DFT results

We ran r²SCAN + SOC on Cu2HgSiS4 (Pmn21) (remark: The undoped crystal's own electrons and holes change the coefficient by 10 μV/K or more up to 10¹⁸ per cm³ at 600 K and up to 10¹⁹ at 900 K, and the second set's often at heavier doping and lower temperature too. Those values, of which some even have their sign reversed, hang on the gap, and on giving electrons and holes the same relaxation time. r2SCAN usually makes a gap too narrow. HSE06 gives these bands a gap of 1.64 eV) and found that its undoped Seebeck coefficient (a, 600 K) is -387 μV/K, its undoped Seebeck coefficient (a, 900 K) is -292 μV/K, its undoped Seebeck coefficient (b, 600 K) is -491 μV/K, its undoped Seebeck coefficient (b, 900 K) is -319 μV/K, its undoped Seebeck coefficient (c, 600 K) is -492 μV/K and its undoped Seebeck coefficient (c, 900 K) is -320 μV/K. When BeGeAs<sub>2</sub> (I-42d, #122) is calculated with r²SCAN + SOC (remark: The undoped crystal's own electrons and holes change the coefficient by 10 μV/K or more up to 10¹⁸ per cm³ at 900 K, and the second set's often at heavier doping and lower temperature too. Those values hang on the gap, and on giving electrons and holes the same relaxation time. r2SCAN usually makes a gap too narrow. HSE06 gives these bands a gap of 1.19 eV), the undoped Seebeck coefficient (a, 600 K) is -23 μV/K, the undoped Seebeck coefficient (a, 900 K) is -2 μV/K, the undoped Seebeck coefficient (c, 600 K) is 267 μV/K and the undoped Seebeck coefficient (c, 900 K) is 195 μV/K. We ran r²SCAN + SOC on BaCu2SiTe4 (I222) (remark: The undoped crystal's own electrons and holes change the coefficient by 10 μV/K or more up to 10¹⁹ per cm³ at 300 K, up to 10¹⁹ at 600 K and up to 10²⁰ at 900 K, and the second set's often at heavier doping and lower temperature too. Those values, of which some even have their sign reversed, hang on the gap, and on giving electrons and holes the same relaxation time. r2SCAN usually makes a gap too narrow. HSE06 gives these bands a gap of 0.59 eV) and found that its undoped Seebeck coefficient (c, 300 K) is -76 μV/K, its undoped Seebeck coefficient (c, 600 K) is -60 μV/K and its undoped Seebeck coefficient (c, 900 K) is -59 μV/K. When Sb<sub>2</sub>Te<sub>3</sub> (C2/m, #12) is calculated with HSE06 + SOC, the undoped Seebeck coefficient (third, 300 K) is -525 μV/K, the undoped Seebeck coefficient (third, 600 K) is -218 μV/K and the undoped Seebeck coefficient (third, 900 K) is -67 μV/K. When CaZrN2 (R-3m) is calculated with HSE06 + SOC, the undoped Seebeck coefficient (900 K) is -289 μV/K. When InGaTe3 (Cc) is calculated with r²SCAN + SOC (remark: The undoped crystal's own electrons and holes change the coefficient by 10 μV/K or more up to 10¹⁸ per cm³ at 900 K, and the second set's often at heavier doping and lower temperature too. Those values hang on the gap, and on giving electrons and holes the same relaxation time. r2SCAN usually makes a gap too narrow. HSE06 gives these bands a gap of 1.18 eV), the undoped Seebeck coefficient (best conducting, 600 K) is -53 μV/K, the undoped Seebeck coefficient (best conducting, 900 K) is -146 μV/K, the undoped Seebeck coefficient (second, 600 K) is -250 μV/K, the undoped Seebeck coefficient (second, 900 K) is -130 μV/K, the undoped Seebeck coefficient (third, 600 K) is -30 μV/K and the undoped Seebeck coefficient (third, 900 K) is -62 μV/K. We ran r²SCAN + SOC on Bi<sub>2</sub>Te<sub>3</sub> (C2/m, #12) (remark: The undoped crystal's own electrons and holes change the coefficient by 10 μV/K or more up to 10¹⁹ per cm³ at 300 K, up to 10²⁰ at 600 K and up to 10²⁰ at 900 K, and the second set's often at heavier doping and lower temperature too. Those values, of which some even have their sign reversed, hang on the gap, and on giving electrons and holes the same relaxation time. r2SCAN usually makes a gap too narrow. HSE06 gives these bands a gap of 0.13 eV) and found that its undoped Seebeck coefficient (best conducting, 300 K) is -113 μV/K, its undoped Seebeck coefficient (best conducting, 600 K) is -107 μV/K, its undoped Seebeck coefficient (best conducting, 900 K) is -92 μV/K, its undoped Seebeck coefficient (second, 300 K) is -42 μV/K, its undoped Seebeck coefficient (second, 600 K) is 10 μV/K and its undoped Seebeck coefficient (second, 900 K) is 39 μV/K. When PtS (P4<sub>2</sub>/m, #84) is calculated with HSE06 + SOC, the undoped Seebeck coefficient (600 K) is -326 μV/K and the undoped Seebeck coefficient (900 K) is -229 μV/K. We ran r²SCAN + SOC on Ag<sub>2</sub>GaBO<sub>4</sub> (I-4, #82) (remark: The undoped crystal's own electrons and holes change the coefficient by 10 μV/K or more up to 10¹⁸ per cm³ at 600 K and up to 10¹⁹ at 900 K, and the second set's often at heavier doping and lower temperature too. Those values, of which some even have their sign reversed, hang on the gap, and on giving electrons and holes the same relaxation time. r2SCAN usually makes a gap too narrow. HSE06 gives these bands a gap of 2.03 eV) and found that its undoped Seebeck coefficient (a, 600 K) is -598 μV/K, its undoped Seebeck coefficient (a, 900 K) is -405 μV/K, its undoped Seebeck coefficient (c, 600 K) is -636 μV/K and its undoped Seebeck coefficient (c, 900 K) is -430 μV/K. When BaAu<sub>2</sub>P<sub>4</sub> (Fddd, #70) is calculated with HSE06 + SOC, the undoped Seebeck coefficient (600 K) is 212 μV/K and the undoped Seebeck coefficient (900 K) is 177 μV/K. We ran HSE06 + SOC on γ-GaSe and found that its undoped Seebeck coefficient (a, 900 K) is -797 μV/K and its undoped Seebeck coefficient (c, 900 K) is 530 μV/K. When SrYCuSe<sub>3</sub> (Cmcm, #63) is calculated with HSE06 + SOC, the undoped Seebeck coefficient (a, 900 K) is -489 μV/K, the undoped Seebeck coefficient (b, 900 K) is -377 μV/K and the undoped Seebeck coefficient (c, 900 K) is 217 μV/K.